PBEsol gives TiO2 in the rutile structure with Sr on 1 of the Ti sites and 1 O site left vacant in 12 formula units (space group P1, lowest-energy configuration sampled, fully relaxed at zero pressure, a ≤ b in the parent rutile frame) (remark: not checked against measurements; the rutile cell is probably only metastable; the rutile cell is partly reconstructed; the rutile cell can't hold a distortion that may lower it) a unit-cell edge length a of 4.573 angstrom, a b-axis length of 4.704 angstrom, a cell length c of 2.992 angstrom, a volume per f.u. of 32.14 Å^3 and a greatest deviation of any interaxial angle from 90° of 1.8 °. r²SCAN+rVV10 gives Ruddlesden-Popper Sr5Sn4O13 (stress-free, space group Cmc21, the ideal Ruddlesden-Popper cell's axes a ≤ b) a unit-cell edge length a of 4.043 angstrom, a b-axis length of 4.043 angstrom, a cell length c of 36.800 angstrom and a volume per f.u. of 300.79 Å^3. r2SCAN gives wurtzite-type GaN with calcium substituted on 12.5% and germanium on 12.5% of the cation sites (σ = 0, single SQS configuration, Ga36Ca6Ge6N48) (remark: not checked against measurements) a unit-cell edge length a of 3.254 angstrom and a c-axis length of 5.253 angstrom. r²SCAN+rVV10 predicts that zinc blende Zn0.67Mg0.33O with In on 12.5% of the cation sites and compensating vacancies on 6.25% of the cation sites (stress-free, one quasi-random Zn23Mg16In6O48 cell) (remark: not checked against measurements) has a unit-cell edge length a of 4.567 angstrom. PBEsol predicts that (Zn, Si) co-doped layered hexagonal Al0.67Sc0.33N with 2.08% Zn and 2.08% Si on the cation sites, layers held flat (σ = 0, single SQS configuration, Al30Sc16SiZnN48) (remark: not checked against measurements) has a unit-cell edge length a of 3.434 angstrom and a c-axis length of 4.269 angstrom. PBEsol predicts that HfO2 (polar orthorhombic, No. 29) doped with Sr and Mo on 3.12% and 3.12% of the cation sites respectively (σ = 0, single SQS configuration, Hf30SrMoO64) (remark: not checked against measurements) has a unit-cell edge length a of 5.242 angstrom, a b-axis lattice constant of 5.032 angstrom and a c-axis length of 5.059 angstrom. PBEsol gives wz-ZnO with a cation-site Cd concentration of 25% ((0001) layer biaxially strained by -3%, one Zn36Cd12O48 quasirandom cell, no configurational averaging) (remark: not checked against measurements) a unit-cell edge length a of 3.221 angstrom and a c-axis length of 5.501 angstrom. PBEsol gives zinc-blende-type AlN alloyed with Be and Si at cation fractions of 8.33% and 8.33%, respectively (σ = 0, single SQS configuration, Al40Be4Si4N48) (remark: not checked against measurements) a unit-cell edge length a of 4.329 angstrom.